Calculated properties

Calculations on SnGeSi4 in P-1 with MACE-MPA-0 (machine-learned potential) yield a volume per atom of 23.1 Å³ per atom.

Calculations on SrGa3 in Pm-3m with MACE-MPA-0 (machine-learned potential) yield a heat of formation of -0.22 eV atom⁻¹.

With PET-OMAD-S+D3(BJ) (machine-learned potential), we obtain for magnesium tin nitride in R3m (remark: without LO-TO splitting) a highest phonon wavenumber at q = 0 (without LO–TO splitting) of 673 1/cm.

With r2SCAN, we obtain for lithium copper gallium selenide (LiCuGa2Se4) in I-4 a heat of formation of -0.82 eV atom⁻¹.

With vdW-DF-cx, we obtain for calcium magnesium germanide (CaMgGe) in F-43m a mh* (harmonic average over directions) of 1.024 m0, a Hill shear modulus of 28.45 GPa, a VRH Young's modulus of 69.54 GPa, a stiffness matrix element C11 of 95.69 GPa and a stiffness matrix element C12 of 14.70 GPa.

Calculations on tungsten molybdenum sulfide (WMo3S8) in Pmm2 with PBE+D3(BJ) yield an a-axis lattice constant of 3.150 Å, a b-axis length of 12.09 Å, a cell parameter along the c axis of 5.456 Å, a crystal density of 5.822 g cm⁻³, a mean nearest-neighbor separation of 2.400 Å and a distance from sulfur to the closest atom in its first coordination shell of 2.399 Å.

With PET-OMat-S (machine-learned potential), we obtain for niobium zinc aluminum silicide (Nb4Zn3Al6Si3) in Pmm2 a Hill shear modulus of 84.10 GPa and a VRH Young's modulus of 207.3 GPa.

Calculations on hcp gold in P6_3/mmc with EAM (force field) yield a θD from elastic constants of 162.6 K. Measurements on Au (Fm-3m) find a Debye temperature of 170 K (approximate).

Calculations on the Au-In-Sn compound Au2In3Sn in R-3m (R-3m configuration, 25% heteroatomic pairs) with PBEsol yield a heat of formation of -0.23 eV atom⁻¹.

With HSE06, we obtain for CuAgCr2Ti2S8 in Imm2 a max. atomic spin moment ms of 3.034 Bohr magnetons.

With WC, we obtain for GeSi5 in I-4m2 a heat of formation of 0.01 eV atom⁻¹.

With PET-OMat-S (machine-learned potential), we obtain for the Cd-Ag-In compound Cd2AgIn in F-43m a softest optical mode frequency at q = 0 (negative if unstable) of 56.81 1/cm.

Calculations on nickel aluminum oxide (Ni2AlO4) in Fd-3m with MS2 yield a net magnetic moment μ of 0.43 μ_B/atom.

With LDA, we obtain for WNbS3Se in Cm an electronic density of states near the Fermi level (within about 0.4 eV) of 0.430 states/eV per atom.

With HSE06, we obtain for niobium molybdenum oxide (NbMoO5) in Amm2 a max. atomic spin moment ms of 0.388 Bohr magnetons.

With PET-MAD-S 1.6 (machine-learned potential), we obtain for Cr3C2N in P-62m (+1.6% biaxial strain in the (0001) plane) an E_strained − E_unstrained of 6.920 meV per atom and an avg. in-plane stress (+ = tension) of 8.611 GPa.

Calculations on W2Mo2BP in P2_1 (uniaxial [100] strain of +1%) with PBEsol yield an electronic density of states near the Fermi level (within about 0.4 eV) of 0.547 states/eV per atom, an E_strained − E_unstrained of 1.512 meV per atom and a tension-positive uniaxial stress of 3.545 GPa.

With LDA, we obtain for Nb2WMoS8 in P3m1 (remark: doubtful) an electronic density of states near the Fermi level (within about 0.4 eV) of 0.351 states/eV per atom.

With PBEsol+U, we obtain for manganese dioxide in P4_2nm ((001) biaxial strain, ε = +2%) a net magnetic moment μ of 0.00 μ_B/atom.

With HSE06, we obtain for Mn2ZrTiO6 in R3 a net magnetic moment μ of 0.00 μ_B/atom.

With LDA, we obtain for Sc2InN3 in Immm a volume per atom of 11.4 Å³ per atom.

Calculations on ZrSnS3Se in P3m1 with GW (G0W0 from PBE) yield a calculated electronic band gap of 1.06 eV.

With PBEsol, we obtain for Cd2STe in P3m1 (uniaxial [11-20] strain of +0.5%) a volume per atom of 29.4 Å³ per atom.

With PBEsol, we obtain for indium gold gallium phosphide (In2AuGaP4) in Pmm2 ((100) biaxial strain, ε = -1.2%) a first-shell Ga bond distance (max.) of 2.391 Å and a lattice strain perpendicular to the (100) planes of 1.101 %.